When the gas-phase reaction SbCl2(NCO) → SbCl2 + NCO is calculated with PBE0-D3(BJ), the Sb-N distance to the leaving ligand in the reactant is 2.011 Å, the total Wiberg-Mayer bond order to the leaving ligand is 0.76, the relaxed force constant of the bond that breaks is 258 N/m, the Bader charge on the leaving ligand in the reactant is -0.60 e and the electronic dissociation energy to unrelaxed fragments is 334 kJ/mol.